formula, symmetry, system, theory, filled surface-state level above Ev [eV], E_CBM − ESS (lowest unoccupied surface state) [eV], directionally averaged tensile surface stress [N/m]
La3CoGaS7(10-10) surface, P6_3, S termination above S and La, r2SCAN meta-GGA, 0.13, 0.13, 1.3